compound & space group & system & method & remark & result & expt. \\
\hline
rhombohedral Bi$_{3}$Sr$_{4}$F$_{17}$ & R$\bar{3}$ & - & r2SCAN+rVV10 & - & E$_{f}$ -3.50 eV per atom & - \\
cubic Ce$_{3}$CBi & Pm$\bar{3}$m & - & r2SCAN+rVV10 & - & atomic volume 25.3 A^3/atom & - \\
monoclinic MnCoSr$_{2}$Si$_{2}$O$_{10}$ & P2$_{1}$/c & - & DFT-r2SCAN & - & crystallographic density D$_{x}$ 4.54 g/cc; energy relative to the most stable decomposition products 66 meV atom⁻¹; cohesive energy E$_{c}$ 5.65 eV per atom & - \\
Sc2NiGe6 & Cmmm & (131) surface, no spin & DFT-r2SCAN & - & surface energy γ 1.11 J m⁻² & - \\
monoclinic AlIn$_{2}$Mg$_{4}$Ag$_{2}$LiS$_{10}$ & C2 & - & DFT-HSE06 & - & calculated E$_{g}$ (direct) 2.88 eV; calculated band gap including spin-orbit coupling 2.87 eV & - \\
Ba4Ti6CO13 & I4/mmm & - & DFT-r2SCAN & - & atomic volume 12.8 A^3/atom & - \\
Fe10Al6B & P-31m & - & DFT-r2SCAN & - & crystallographic density D$_{x}$ 5.85 g/cc; energy relative to the most stable decomposition products 120 meV atom⁻¹; cohesive energy E$_{c}$ 4.50 eV per atom; density of states at the Fermi level 0.54 per eV per atom & - \\
trigonal Re$_{2}$SnNi$_{2}$TeO$_{14}$ & P3 & (0001) face & r2SCAN+U+rVV10 & - & semilocal ionisation potential IP = E$_{vac}$ − E$_{V}$ 9.25 eV; CBM depth below vacuum (semi-local functional) 5.90 eV & - \\
triclinic WScCsO$_{3}$F$_{4}$ & P1 & - & r2SCAN+rVV10 & - & magnetization M 0.00 μB per atom & - \\
hexagonal ZrLa$_{3}$Sb$_{5}$ & P6$_{3}$/mcm & - & r2SCAN+rVV10 & - & magnetization M 0.00 μB per atom & - \\
triclinic Rh$_{3}$TlO$_{6}$ & P$\bar{1}$ & - & DFT-r2SCAN & - & crystallographic density D$_{x}$ 7.62 g/cc; energy relative to the most stable decomposition products -3 meV atom⁻¹; cohesive energy E$_{c}$ 4.48 eV per atom; density of states at the Fermi level 0.22 per eV per atom & - \\
cubic TcGe & P2$_{1}$3 & (100) face & DFT-r2SCAN & - & work function φ 4.48 eV & - \\
tetragonal InKTe$_{2}$ & I4/mcm & - & r2SCANh & - & calculated energy band gap 1.88 eV & - \\
tetragonal Cd$_{2}$GeTe$_{4}$ & P$\bar{4}$2m & (100) face & r2SCAN+rVV10 & - & surface energy γ 0.42 J m⁻² & - \\
orthorhombic AlPdMg & Pnma & - & DFT-r2SCAN & - & elastic shear modulus 32 GPa; E 86 GPa & - \\
sulvanite-type copper vanadium telluride & P$\bar{4}$3m & - & DFT-r2SCAN & - & E$_{f}$ -0.30 eV per atom & - \\
orthorhombic WInBiO$_{6}$ & Pca2$_{1}$ & - & r2SCAN+rVV10 & - & B$_{0}$ 111 GPa & - \\
LuGaO3 & P63cm & - & DFT-r2SCAN & - & crystallographic density D$_{x}$ 8.17 g/cc; energy relative to the most stable decomposition products 14 meV atom⁻¹; cohesive energy E$_{c}$ 6.08 eV per atom & LuGaO3 (phase not stated): density 8.8 g/cm³ \\
tetragonal OsSmGe & I4/mmm & (001) face & DFT-r2SCAN & - & surface energy γ 0.52 J m⁻² & - \\
tetragonal TaCu$_{5}$La$_{2}$Ba$_{4}$O$_{14}$ & P4/mbm & - & DFT-PBEsol & - & atomic volume 14.1 A^3/atom & - \\
LiCaYMgS4 & P2/m & - & r2SCAN with spin-orbit coupling & - & Rashba-like share of the spin pattern at the bottom of the conduction band (r2SCAN meta-GGA) 0.00 %; valley splitting at the valence band maximum (r2SCAN) 0.000 meV & - \\
tetragonal WSiO$_{5}$ & P4/n & - & r2SCAN+U & - & elastic shear modulus 55 GPa; E 122 GPa & - \\
monoclinic Hf$_{3}$Sc$_{2}$N$_{6}$ & C2/m & - & DFT-HSE06 & - & calculated E$_{g}$ (direct) 2.24 eV; calculated band gap including spin-orbit coupling 1.38 eV & - \\
rhombohedral Al$_{2}$ScB$_{4}$ & R$\bar{3}$m & - & DFT-r2SCAN & - & elastic shear modulus 129 GPa; E 308 GPa & - \\
rhombohedral Al$_{2}$Ba$_{2}$Si$_{2}$O$_{8}$Te & R$\bar{3}$ & - & DFT-r2SCAN & - & B$_{0}$ 56 GPa & - \\
monoclinic SnCd$_{24}$Mg$_{5}$Se$_{30}$ & C2 & - & HSEsol & - & E$_{f}$ -0.81 eV per atom & - \\
chalcopyrite cadmium germanium diarsenide & - & - & the study of doping limits (r2SCAN, against HSE06's band edges) & - & Fermi-level limit for hole doping, measured upward from the top of the valence band -0.31 eV; n-type doping limit (E$_{CBM}$ − E$_{F}$) -0.61 eV & - \\
monoclinic CdSi$_{12}$O$_{24}$ & Pm & - & DFT-r2SCAN & - & crystallographic density D$_{x}$ 2.33 g/cc; energy relative to the most stable decomposition products 37 meV atom⁻¹; cohesive energy E$_{c}$ 6.29 eV per atom & - \\
triclinic NbTi$_{3}$Hf$_{2}$ZnBiO$_{16}$ & P$\bar{1}$ & - & r2SCAN+rVV10 & - & magnetization M 0.00 μB per atom & - \\
chi-Co$_{3}$W & - & - & DFT-r2SCAN & - & magnetization M 0.00 μB per atom & - \\
orthorhombic SnNb$_{2}$B$_{2}$ & Immm & - & DFT-r2SCAN & - & B$_{0}$ 156 GPa & - \\
K3CuF6 & Ia-3 & - & DFT-r2SCAN & the magnetic order is undecided & magnetization M 0.20 μB per atom & - \\